Relaxed structures from a DFT study of Cr on W's site in free-standing monolayer 2H-WTe2

They can include metastable forms and reference structures, such as a clean host or a free molecule. Learned potentials proposed many of the starting structures, and made any amorphous part.

A slab (CrTe72W35, charge -2, net moment 6 μB), relaxed in HSE06:
108
Lattice="21.1208 0 0 -10.5604 18.2912 0 0 0 20" pbc="T T F"
Te -1.766 5.187 8.087
Te -6.951 14.168 8.087
Te 6.951 14.189 8.109
Te 5.203 17.217 8.109
Te 3.51 2.027 8.187
Te 7.037 2.023 8.222
Te 10.559 2.032 8.203
Te 14.092 2.013 8.205
Te 1.752 5.116 8.204
Te 5.271 5.083 8.223
Te 8.801 5.081 8.197
Te 12.331 5.074 8.223
Te 15.857 5.085 8.212
Te -3.523 8.143 8.217
Te 3.519 8.141 8.185
Te 7.04 8.128 8.203
Te 10.56 8.141 8.223
Te 14.08 8.128 8.188
Te 0.007 8.15 8.224
Te -5.269 11.168 8.217
Te -1.754 11.181 8.185
Te 1.749 11.181 8.196
Te 5.271 11.164 8.22
Te 8.789 11.197 8.205
Te 12.332 11.189 8.211
Te -3.499 14.223 8.224
Te -0.004 14.215 8.196
Te 3.498 14.214 8.221
Te -5.256 17.25 8.205
Te -1.752 17.268 8.185
Te 1.743 17.273 8.22
Te 17.651 2.004 8.301
Te -0.029 2.105 8.254
Te 10.56 14.284 8.301
Te -8.756 17.214 8.256
Te 8.807 17.279 8.338
W 3.599 0.019 9.999
W 10.533 0.003 10
Cr 0.153 0.092 10
W 5.255 3.034 9.999
W 12.327 3.021 10.001
W 1.817 3.11 9.999
W 8.809 3.059 10
W 15.814 3.062 10.001
W -1.761 3.348 10
W -3.475 6.101 10.001
W -0.05 6.101 10
W 3.505 6.144 9.999
W 7.054 6.099 10
W 10.551 6.091 10.001
W 14.097 6.12 10.001
W 5.27 9.12 10
W 12.349 9.148 10.001
W 15.821 9.134 10.001
W -1.761 9.181 10
W 1.788 9.166 10
W 8.78 9.164 10.001
W -7.014 12.23 10.001
W -3.49 12.175 10
W -0.012 12.187 10.001
W 3.494 12.176 10.001
W 7.018 12.226 10.001
W 10.559 12.164 10.001
W -8.542 15.09 10
W 8.564 15.116 10.002
W -5.302 15.197 10
W 1.731 15.23 10.001
W 5.273 15.238 10.002
W -1.73 15.256 10
W 6.813 18.15 10.002
W -3.488 18.255 9.999
W 3.537 18.256 10.001
Te 17.653 2.004 11.702
Te -0.028 2.106 11.745
Te 10.562 14.284 11.701
Te -8.754 17.214 11.743
Te 8.808 17.279 11.666
Te 3.51 2.027 11.81
Te 7.036 2.023 11.776
Te 10.558 2.032 11.798
Te 14.092 2.013 11.797
Te 1.752 5.115 11.795
Te 5.27 5.082 11.776
Te 8.8 5.081 11.803
Te 12.33 5.074 11.779
Te 15.857 5.085 11.791
Te -3.522 8.143 11.785
Te 0.008 8.15 11.776
Te 3.519 8.14 11.815
Te 7.04 8.128 11.798
Te 10.56 8.14 11.779
Te 14.08 8.129 11.814
Te -5.269 11.168 11.784
Te -1.754 11.181 11.816
Te 1.748 11.18 11.805
Te 5.27 11.163 11.782
Te 8.789 11.197 11.797
Te 12.333 11.189 11.791
Te -3.499 14.223 11.776
Te -0.004 14.215 11.805
Te 3.497 14.213 11.782
Te -5.256 17.251 11.794
Te -1.753 17.268 11.815
Te 1.742 17.274 11.782
Te -1.765 5.186 11.913
Te -6.952 14.168 11.913
Te 6.951 14.188 11.895
Te 5.203 17.217 11.894

A slab (CrTe72W35, charge -2), relaxed in HSE06:
108
Lattice="21.1208 0 0 -10.5604 18.2912 0 0 0 20" pbc="T T F"
Te -1.748 5.148 8.11
Te 5.198 17.22 8.134
Te 3.546 2.049 8.183
Te 7.053 2.027 8.223
Te 10.569 2.031 8.203
Te 14.098 2.015 8.198
Te 1.758 5.111 8.18
Te 5.278 5.094 8.226
Te 8.808 5.082 8.196
Te 12.338 5.074 8.223
Te 15.867 5.075 8.211
Te -3.52 8.134 8.217
Te 0.007 8.138 8.228
Te 3.52 8.138 8.189
Te 7.046 8.132 8.206
Te 10.566 8.135 8.216
Te 14.085 8.129 8.192
Te -5.277 11.177 8.21
Te -1.762 11.18 8.187
Te 1.744 11.178 8.198
Te 5.263 11.163 8.211
Te 8.795 11.189 8.201
Te 12.326 11.189 8.214
Te -7.004 14.211 8.15
Te -3.517 14.227 8.224
Te -0.012 14.216 8.199
Te 3.49 14.205 8.205
Te 6.97 14.187 8.171
Te 8.728 17.226 8.223
Te -5.257 17.264 8.186
Te -1.756 17.27 8.189
Te 1.742 17.268 8.219
Te 0.023 2.018 8.31
Te 17.655 1.991 8.289
Te 10.553 14.266 8.256
Te -8.778 17.294 8.272
W 10.537 0.001 10
W 3.641 0.055 10
W 5.28 3.045 10
W 12.338 3.019 10
W 15.823 3.048 10
W 1.873 3.138 10
W 8.823 3.062 10
W -1.742 3.277 10
W -3.471 6.09 10
W -0.022 6.081 10
W 3.491 6.136 10
W 7.066 6.105 10
W 10.557 6.093 10
W 14.107 6.114 10
W 5.272 9.13 10
W 12.342 9.144 10
W 15.825 9.144 10
W -1.765 9.175 10
W 1.786 9.163 10
W 8.797 9.162 10
W -7.024 12.221 10
W -3.504 12.177 10
W -0.018 12.187 10
W 3.493 12.179 10
W 7.019 12.186 10
W 10.552 12.185 10
W -8.675 15.187 10
W -5.302 15.236 10
W 1.737 15.22 10
W 5.238 15.228 10
W 8.662 15.183 10
W -1.742 15.256 10
W 6.868 18.141 10
Cr 10.483 18.174 10
W -3.5 18.254 10
W 3.525 18.269 10
Te 0.023 2.017 11.69
Te 17.655 1.991 11.711
Te 10.553 14.266 11.744
Te -8.778 17.294 11.728
Te 3.546 2.049 11.817
Te 7.053 2.027 11.777
Te 10.569 2.031 11.797
Te 14.098 2.015 11.802
Te 1.758 5.111 11.82
Te 5.278 5.094 11.774
Te 8.808 5.082 11.804
Te 12.338 5.074 11.777
Te 15.867 5.075 11.789
Te -3.52 8.134 11.783
Te 0.007 8.138 11.772
Te 3.52 8.138 11.81
Te 7.046 8.132 11.794
Te 10.566 8.135 11.784
Te 14.085 8.129 11.808
Te -5.277 11.177 11.79
Te -1.762 11.18 11.813
Te 1.744 11.178 11.802
Te 5.263 11.163 11.788
Te 8.795 11.189 11.798
Te 12.326 11.189 11.786
Te -7.004 14.211 11.85
Te -3.517 14.227 11.776
Te -0.012 14.216 11.801
Te 3.49 14.205 11.794
Te 6.97 14.187 11.829
Te 8.728 17.226 11.776
Te -5.257 17.264 11.814
Te -1.756 17.27 11.811
Te 1.742 17.268 11.781
Te -1.748 5.148 11.89
Te 5.198 17.22 11.865

A slab (CrTe72W35), relaxed in HSE06:
108
Lattice="21.1208 0 0 -10.5604 18.2912 0 0 0 20" pbc="T T F"
Te 3.523 2.034 8.19
Te 7.038 2.03 8.208
Te 10.56 2.032 8.204
Te 14.081 2.03 8.205
Te 17.596 2.034 8.193
Te -1.757 5.074 8.196
Te 1.755 5.074 8.198
Te 5.277 5.08 8.208
Te 8.799 5.08 8.202
Te 12.32 5.08 8.205
Te 15.842 5.08 8.208
Te -3.521 8.127 8.205
Te -0.001 8.125 8.21
Te 3.519 8.127 8.203
Te 7.039 8.129 8.204
Te 10.559 8.129 8.205
Te 14.08 8.129 8.201
Te -5.283 11.179 8.205
Te -1.761 11.177 8.201
Te 1.759 11.177 8.204
Te 5.281 11.179 8.206
Te 8.798 11.179 8.205
Te 12.321 11.18 8.208
Te -7.045 14.233 8.196
Te -3.525 14.228 8.209
Te -0.001 14.226 8.204
Te 3.522 14.228 8.207
Te 7.043 14.233 8.199
Te 10.559 14.222 8.193
Te -5.289 17.274 8.199
Te -1.763 17.275 8.203
Te 1.761 17.275 8.205
Te 5.287 17.274 8.199
Te -0.001 1.967 8.27
Te -8.858 17.307 8.27
Te 8.856 17.307 8.267
W 3.531 0.018 10
W 10.558 0 10
W 17.59 0.015 10
Cr 21.118 -0.002 10
W 1.781 3.049 10
W 5.272 3.043 10
W 8.801 3.05 10
W 12.32 3.047 10
W 15.844 3.043 10
W 19.339 3.052 10
W -3.511 6.093 10
W -0.002 6.083 10
W 3.51 6.095 10
W 7.042 6.097 10
W 10.558 6.095 10
W 14.079 6.1 10
W -1.764 9.148 10
W 1.763 9.145 10
W 5.279 9.143 10
W 8.798 9.146 10
W 12.322 9.143 10
W 15.837 9.143 10
W -7.04 12.205 10
W -3.52 12.191 10
W -0.003 12.192 10
W 3.519 12.193 10
W 7.04 12.202 10
W 10.558 12.2 10
W -5.293 15.247 10
W -1.76 15.246 10
W 1.759 15.243 10
W 5.288 15.247 10
W 8.807 15.226 10
W 12.313 15.223 10
W -3.526 18.284 10
W 3.526 18.287 10
Te -0.001 1.967 11.73
Te -8.858 17.307 11.73
Te 8.856 17.307 11.733
Te 3.523 2.034 11.81
Te 7.038 2.03 11.792
Te 10.559 2.032 11.796
Te 14.081 2.03 11.795
Te 17.596 2.034 11.808
Te -1.757 5.074 11.804
Te 1.755 5.074 11.802
Te 5.277 5.08 11.792
Te 8.799 5.08 11.798
Te 12.32 5.08 11.796
Te 15.842 5.08 11.792
Te -3.521 8.127 11.795
Te -0.001 8.125 11.79
Te 3.519 8.127 11.797
Te 7.039 8.129 11.797
Te 10.56 8.129 11.795
Te 14.08 8.129 11.799
Te -5.283 11.179 11.795
Te -1.761 11.177 11.799
Te 1.759 11.177 11.796
Te 5.281 11.179 11.795
Te 8.798 11.179 11.795
Te 12.321 11.18 11.792
Te -7.045 14.233 11.804
Te -3.525 14.228 11.791
Te -0.001 14.226 11.796
Te 3.522 14.228 11.794
Te 7.043 14.233 11.802
Te 10.559 14.222 11.807
Te -5.289 17.274 11.801
Te -1.763 17.275 11.797
Te 1.761 17.275 11.795
Te 5.287 17.274 11.801

A slab (CrTe72W35, charge -1, net moment 1 μB), relaxed in HSE06:
108
Lattice="21.1208 0 0 -10.5604 18.2912 0 0 0 20" pbc="T T F"
Te 3.502 2.015 8.219
Te 7.035 2.024 8.199
Te 10.551 2.032 8.206
Te 14.063 2.03 8.221
Te 17.553 2.06 8.161
Te -1.769 5.093 8.185
Te 1.75 5.088 8.167
Te 5.267 5.075 8.218
Te 8.792 5.081 8.211
Te 12.311 5.086 8.194
Te 15.833 5.097 8.221
Te -3.521 8.134 8.19
Te -0.002 8.122 8.225
Te 3.52 8.128 8.209
Te 7.037 8.131 8.194
Te 10.555 8.136 8.211
Te 14.076 8.137 8.206
Te -5.266 11.168 8.206
Te -1.749 11.174 8.202
Te 1.763 11.176 8.191
Te 5.281 11.179 8.209
Te 8.799 11.192 8.219
Te 12.325 11.186 8.199
Te -6.997 14.198 8.188
Te -3.5 14.214 8.202
Te 0.009 14.218 8.202
Te 3.526 14.232 8.225
Te 7.029 14.232 8.168
Te 10.567 14.25 8.219
Te -8.733 17.236 8.205
Te -5.234 17.251 8.188
Te -1.745 17.267 8.206
Te 1.755 17.273 8.19
Te 5.266 17.276 8.185
Te -0.043 2.002 8.297
Te 8.804 17.327 8.296
W 17.48 0.094 10
W 5.28 3.029 10
W 8.786 3.04 10
W 15.84 3.049 10
W 1.775 3.121 10
W 12.297 3.066 9.999
W 19.218 3.105 10
W -3.502 6.128 9.999
W 0.009 6.064 10
W 3.485 6.092 10
W 7.033 6.111 10
W 10.561 6.096 9.999
W 14.053 6.108 9.999
W -5.271 9.138 9.999
W -1.78 9.149 9.999
W 5.29 9.14 10
W 8.784 9.144 10
W 1.768 9.162 10
W 12.32 9.162 10
W -7.025 12.182 10
W -3.504 12.188 9.999
W 0.015 12.185 9.999
W 3.51 12.178 10
W 7.027 12.226 10
W 10.577 12.204 10
W -8.726 15.198 10
W -5.254 15.227 10
W -1.747 15.231 9.999
W 8.746 15.193 10.001
W 1.747 15.258 10
W 5.313 15.252 10
Cr -10.416 18.207 10
W -6.964 18.249 10
W -3.502 18.284 10
W 0.011 18.286 9.999
W 3.502 18.259 10
Te -0.043 2.002 11.704
Te 8.804 17.327 11.704
Te 3.503 2.015 11.781
Te 7.035 2.024 11.8
Te 10.551 2.032 11.793
Te 14.062 2.031 11.778
Te 17.553 2.06 11.839
Te -1.769 5.093 11.814
Te 1.75 5.088 11.832
Te 5.267 5.075 11.781
Te 8.792 5.081 11.788
Te 12.311 5.086 11.804
Te 15.833 5.097 11.778
Te -3.521 8.134 11.809
Te -0.002 8.122 11.774
Te 3.52 8.128 11.791
Te 7.037 8.131 11.806
Te 10.556 8.136 11.788
Te 14.076 8.137 11.793
Te -5.266 11.168 11.793
Te -1.749 11.174 11.797
Te 1.763 11.176 11.808
Te 5.281 11.179 11.791
Te 8.799 11.192 11.782
Te 12.325 11.186 11.8
Te -6.997 14.198 11.812
Te -3.5 14.214 11.797
Te 0.009 14.218 11.797
Te 3.525 14.232 11.775
Te 7.029 14.231 11.833
Te 10.567 14.25 11.781
Te -8.733 17.236 11.795
Te -5.234 17.251 11.812
Te -1.745 17.267 11.793
Te 1.755 17.273 11.809
Te 5.265 17.276 11.815

A slab (CrTe72W35, charge +1, net moment 1 μB), relaxed in rev-vdW-DF2:
108
Lattice="21.2486 0 0 -10.6243 18.4018 0 0 0 20" pbc="T T F"
Te 0.001 1.996 8.248
Te 3.546 2.049 8.169
Te 7.084 2.044 8.186
Te 10.625 2.044 8.18
Te 14.167 2.044 8.187
Te 17.707 2.045 8.171
Te -1.766 5.112 8.171
Te 1.768 5.111 8.174
Te 5.31 5.113 8.188
Te 8.854 5.113 8.183
Te 12.397 5.111 8.183
Te 15.938 5.111 8.188
Te -3.541 8.176 8.184
Te -0.001 8.176 8.19
Te 3.542 8.179 8.183
Te 7.083 8.179 8.179
Te 10.624 8.178 8.183
Te 14.166 8.179 8.179
Te -5.315 11.245 8.184
Te -1.771 11.247 8.18
Te 1.77 11.246 8.181
Te 5.312 11.245 8.183
Te 8.852 11.247 8.188
Te 12.396 11.245 8.186
Te -7.085 14.318 8.176
Te -3.543 14.314 8.188
Te -0.002 14.312 8.181
Te 3.543 14.314 8.189
Te 7.082 14.316 8.174
Te 10.623 14.306 8.169
Te -8.9 17.406 8.246
Te -5.318 17.379 8.176
Te -1.772 17.382 8.184
Te 1.773 17.381 8.185
Te 5.314 17.376 8.171
Te 8.896 17.404 8.248
Cr 0.003 -0.001 10.001
W 3.559 0.022 10
W 10.625 0.004 10
W 17.679 0.014 10
W 1.799 3.079 10
W 5.307 3.061 10
W 8.858 3.068 10
W 12.391 3.065 10
W 15.947 3.06 10
W 19.452 3.085 10
W -3.531 6.128 10
W -0.001 6.12 10
W 3.531 6.135 10
W 7.084 6.137 10
W 10.627 6.132 10
W 14.165 6.139 10
W -1.775 9.207 10
W 1.773 9.203 10
W 5.316 9.199 10
W 8.851 9.198 10
W 12.397 9.196 10
W 15.934 9.198 10
W -7.083 12.277 10
W -3.543 12.263 10
W 0 12.268 10
W 3.541 12.265 10
W 7.077 12.276 10
W 10.627 12.275 10
W -5.321 15.34 10
W -1.768 15.339 10
W 1.764 15.335 10
W 5.323 15.343 10
W 8.858 15.305 10
W 12.385 15.309 10
W -3.549 18.397 10
W 3.552 18.397 10
Te 0 1.996 11.752
Te 3.546 2.049 11.831
Te 7.084 2.044 11.814
Te 10.624 2.044 11.821
Te 14.167 2.043 11.814
Te 17.707 2.045 11.829
Te -1.766 5.112 11.83
Te 1.768 5.111 11.826
Te 5.31 5.113 11.812
Te 8.854 5.113 11.817
Te 12.397 5.111 11.817
Te 15.938 5.111 11.813
Te -3.541 8.176 11.816
Te -0.001 8.176 11.81
Te 3.542 8.179 11.817
Te 7.083 8.179 11.821
Te 10.624 8.178 11.817
Te 14.166 8.179 11.821
Te -5.315 11.246 11.816
Te -1.771 11.247 11.82
Te 1.77 11.246 11.819
Te 5.312 11.245 11.817
Te 8.852 11.247 11.812
Te 12.396 11.245 11.814
Te -7.085 14.318 11.824
Te -3.543 14.314 11.812
Te -0.002 14.312 11.819
Te 3.543 14.314 11.811
Te 7.082 14.316 11.826
Te 10.623 14.306 11.831
Te -8.9 17.406 11.754
Te -5.318 17.379 11.824
Te -1.772 17.382 11.816
Te 1.773 17.38 11.815
Te 5.314 17.376 11.829
Te 8.897 17.404 11.752

A slab (CrTe72W35), relaxed in rev-vdW-DF2:
108
Lattice="21.2486 0 0 -10.6243 18.4018 0 0 0 20" pbc="T T F"
Te 3.546 2.045 8.174
Te 7.083 2.043 8.188
Te 10.626 2.045 8.183
Te 14.169 2.044 8.188
Te 17.706 2.045 8.172
Te -1.766 5.106 8.177
Te 1.766 5.105 8.177
Te 5.31 5.111 8.188
Te 8.853 5.111 8.184
Te 12.396 5.112 8.184
Te 15.94 5.112 8.188
Te -3.541 8.177 8.184
Te 0 8.175 8.19
Te 3.54 8.176 8.185
Te 7.081 8.178 8.182
Te 10.624 8.179 8.184
Te 14.166 8.179 8.182
Te -5.314 11.247 8.185
Te -1.771 11.246 8.183
Te 1.769 11.246 8.182
Te 5.312 11.246 8.184
Te 8.851 11.246 8.187
Te 12.396 11.246 8.187
Te -7.084 14.318 8.177
Te -3.544 14.314 8.189
Te 0 14.313 8.184
Te 3.544 14.314 8.189
Te 7.083 14.317 8.175
Te 10.624 14.307 8.172
Te -8.9 17.405 8.248
Te -5.316 17.378 8.178
Te -1.771 17.381 8.185
Te 1.774 17.382 8.184
Te 5.319 17.378 8.176
Te 8.903 17.405 8.248
Te 0.002 1.985 8.251
W 3.56 0.015 10.001
W 10.626 0.002 10
W 17.69 0.016 10
W 1.796 3.073 10.001
W 5.307 3.062 10.001
W 8.856 3.067 10
W 12.395 3.067 9.999
W 15.945 3.063 10
W 19.455 3.073 10
W -3.531 6.131 10
W 0.001 6.121 10
W 3.531 6.13 10
W 7.084 6.136 9.999
W 10.625 6.134 9.999
W 14.166 6.136 9.999
W -1.774 9.203 10
W 1.773 9.203 10
W 5.313 9.199 9.999
W 8.851 9.198 9.999
W 12.396 9.199 9.999
W 15.935 9.199 9.999
W -7.082 12.276 10
W -3.541 12.265 10
W 0 12.268 10
W 3.54 12.265 9.999
W 7.079 12.276 9.999
W 10.624 12.274 9.999
W -5.321 15.34 10
W -1.768 15.337 10
W 1.769 15.338 9.999
W 5.322 15.341 9.999
W 8.858 15.308 9.999
W 12.389 15.31 10
Cr -10.623 18.397 10.003
W -3.547 18.396 10
W 3.55 18.396 10
Te 0.001 1.986 11.751
Te 3.547 2.045 11.828
Te 7.083 2.043 11.813
Te 10.626 2.045 11.816
Te 14.168 2.044 11.811
Te 17.705 2.045 11.828
Te -1.766 5.106 11.823
Te 1.767 5.106 11.824
Te 5.31 5.112 11.811
Te 8.854 5.112 11.815
Te 12.396 5.112 11.814
Te 15.94 5.112 11.811
Te -3.541 8.177 11.815
Te 0 8.175 11.809
Te 3.54 8.176 11.814
Te 7.082 8.178 11.817
Te 10.624 8.179 11.814
Te 14.166 8.179 11.816
Te -5.314 11.246 11.814
Te -1.771 11.246 11.816
Te 1.77 11.246 11.817
Te 5.312 11.246 11.814
Te 8.851 11.246 11.811
Te 12.395 11.246 11.812
Te -7.084 14.317 11.823
Te -3.543 14.314 11.811
Te 0 14.313 11.815
Te 3.544 14.314 11.809
Te 7.083 14.317 11.822
Te 10.623 14.307 11.826
Te -8.9 17.404 11.755
Te -5.315 17.378 11.824
Te -1.771 17.381 11.815
Te 1.774 17.381 11.814
Te 5.319 17.378 11.823
Te 8.901 17.405 11.753

A slab (CrTe72W35, charge -1, net moment 1 μB), relaxed in rev-vdW-DF2:
108
Lattice="21.2486 0 0 -10.6243 18.4018 0 0 0 20" pbc="T T F"
Te 3.573 2.063 8.147
Te 7.091 2.04 8.201
Te 10.63 2.042 8.188
Te 14.169 2.037 8.185
Te 17.711 2.031 8.178
Te -1.759 5.098 8.166
Te 1.772 5.118 8.158
Te 5.313 5.121 8.202
Te 8.858 5.114 8.178
Te 12.4 5.112 8.191
Te 15.947 5.104 8.201
Te -3.541 8.173 8.188
Te 0 8.169 8.205
Te 3.541 8.18 8.179
Te 7.084 8.185 8.188
Te 10.627 8.183 8.191
Te 14.168 8.18 8.179
Te -5.317 11.249 8.189
Te -1.774 11.244 8.176
Te 1.763 11.244 8.185
Te 5.303 11.243 8.187
Te 8.849 11.252 8.185
Te 12.394 11.258 8.2
Te -7.089 14.329 8.166
Te -3.55 14.316 8.203
Te -0.005 14.307 8.185
Te 3.533 14.308 8.186
Te 7.066 14.304 8.18
Te 10.615 14.323 8.179
Te -5.306 17.378 8.159
Te -1.77 17.378 8.179
Te 1.765 17.373 8.186
Te 5.298 17.369 8.181
Te 8.849 17.376 8.208
Te 0.033 1.982 8.292
Te -8.891 17.44 8.292
W 3.649 0.073 10
W 15.944 3.044 10.001
W 1.886 3.123 10
W 5.303 3.061 10
W 8.868 3.079 10
W 12.404 3.062 10.001
W 19.441 3.091 10
W -3.51 6.127 10.001
W 0.003 6.099 10
W 3.514 6.148 10
W 7.101 6.142 10
W 10.621 6.132 10.001
W 14.168 6.144 10.001
W -1.781 9.212 10
W 1.784 9.204 10
W 5.305 9.2 10.001
W 8.853 9.211 10.001
W 12.405 9.199 10.001
W 15.931 9.197 10
W -7.074 12.298 10
W -3.537 12.255 10
W -0.012 12.261 10
W 3.531 12.265 10.001
W 7.071 12.264 10.001
W 10.608 12.285 10.001
W -1.762 15.344 10
W 1.764 15.328 10.001
W 5.302 15.328 10.001
W 8.828 15.31 10.001
W 12.398 15.292 10
W -5.34 15.354 10
Cr 10.497 18.328 10.002
W -3.542 18.371 10
W -0.004 18.395 10
W 3.532 18.393 10.001
W 7.05 18.393 10.001
Te 0.033 1.982 11.709
Te -8.891 17.44 11.709
Te 7.091 2.04 11.799
Te 10.629 2.042 11.812
Te 14.169 2.037 11.816
Te 17.712 2.031 11.824
Te -1.758 5.098 11.835
Te 1.772 5.118 11.842
Te 5.313 5.121 11.798
Te 8.857 5.113 11.822
Te 12.4 5.111 11.811
Te 15.947 5.105 11.801
Te -3.541 8.174 11.812
Te -0.001 8.169 11.795
Te 3.541 8.18 11.822
Te 7.083 8.184 11.813
Te 10.627 8.183 11.81
Te 14.169 8.18 11.822
Te -5.316 11.249 11.811
Te -1.774 11.244 11.825
Te 1.763 11.244 11.816
Te 5.303 11.243 11.815
Te 8.849 11.252 11.817
Te 12.394 11.258 11.801
Te -7.088 14.33 11.834
Te -3.55 14.317 11.797
Te -0.006 14.307 11.815
Te 3.532 14.307 11.816
Te 7.066 14.304 11.822
Te 10.615 14.324 11.823
Te -5.306 17.378 11.841
Te -1.77 17.378 11.821
Te 1.764 17.373 11.815
Te 5.297 17.369 11.821
Te 8.848 17.376 11.794
Te 3.573 2.063 11.853

A slab (CrTe72W35, charge -2, net moment 2 μB), relaxed in rev-vdW-DF2:
108
Lattice="21.2486 0 0 -10.6243 18.4018 0 0 0 20" pbc="T T F"
Te 3.56 2.054 8.144
Te -1.763 5.128 8.134
Te -7.063 14.31 8.136
Te 7.085 2.037 8.205
Te 10.628 2.041 8.193
Te 14.17 2.039 8.185
Te 17.719 2.033 8.192
Te 1.767 5.117 8.157
Te 5.307 5.116 8.206
Te 8.855 5.112 8.181
Te 12.401 5.111 8.195
Te 15.955 5.109 8.212
Te -3.539 8.183 8.189
Te 0.002 8.172 8.214
Te 3.54 8.179 8.177
Te 7.082 8.183 8.193
Te 10.627 8.183 8.197
Te 14.171 8.181 8.179
Te -5.306 11.245 8.189
Te -1.767 11.247 8.172
Te 1.765 11.245 8.185
Te 5.305 11.242 8.195
Te 8.852 11.252 8.185
Te 12.402 11.262 8.21
Te -3.545 14.315 8.212
Te -0.003 14.306 8.187
Te 3.529 14.304 8.187
Te 7.06 14.302 8.179
Te 10.621 14.329 8.194
Te -5.308 17.372 8.159
Te -1.771 17.376 8.176
Te 1.765 17.374 8.193
Te 5.293 17.364 8.179
Te 8.812 17.356 8.183
Te 0.006 1.991 8.31
Te -8.895 17.411 8.308
W 3.654 0.07 9.998
W 15.94 3.041 10.002
W 1.889 3.13 9.998
W 5.292 3.053 10
W 8.864 3.078 10.002
W 12.404 3.06 10.002
W -1.824 3.173 9.999
W -3.487 6.143 10.001
W -0.011 6.092 10
W 7.099 6.138 10.002
W 10.619 6.129 10.003
W 14.167 6.15 10.002
W 3.506 6.152 10
W -1.782 9.223 10.001
W 1.791 9.21 10.002
W 5.3 9.193 10.003
W 8.852 9.213 10.003
W 12.411 9.195 10.003
W 15.933 9.198 10.002
W -3.526 12.247 10.001
W -7.048 12.307 10.001
W -0.009 12.26 10.002
W 3.527 12.265 10.003
W 7.076 12.265 10.003
W 10.605 12.282 10.002
W -8.788 15.239 10
W -5.35 15.343 10
W -1.754 15.347 10.001
W 1.763 15.324 10.003
W 5.294 15.324 10.003
W 8.813 15.301 10.001
Cr 10.468 18.307 9.999
W -3.542 18.362 10
W -0.012 18.393 10.002
W 3.536 18.395 10.002
W 7.031 18.384 10.001
Te 0.007 1.992 11.686
Te -8.894 17.412 11.69
Te 7.083 2.036 11.796
Te 10.627 2.041 11.811
Te 14.171 2.039 11.82
Te 17.721 2.033 11.809
Te 1.766 5.116 11.842
Te 5.305 5.114 11.795
Te 8.854 5.111 11.823
Te 12.401 5.111 11.81
Te 15.956 5.109 11.792
Te -3.538 8.182 11.814
Te 0.001 8.17 11.788
Te 3.539 8.177 11.826
Te 7.082 8.182 11.812
Te 10.627 8.183 11.809
Te 14.172 8.181 11.825
Te -5.306 11.245 11.814
Te -1.768 11.246 11.831
Te 1.764 11.244 11.82
Te 5.305 11.242 11.811
Te 8.852 11.253 11.822
Te 12.403 11.263 11.794
Te -3.546 14.316 11.79
Te -0.004 14.306 11.818
Te 3.529 14.305 11.819
Te 7.062 14.304 11.825
Te 10.622 14.331 11.807
Te -5.309 17.372 11.84
Te -1.773 17.377 11.826
Te 1.764 17.375 11.811
Te 5.294 17.365 11.826
Te 8.813 17.356 11.818
Te 3.559 2.054 11.853
Te -1.762 5.127 11.866
Te -7.064 14.311 11.864
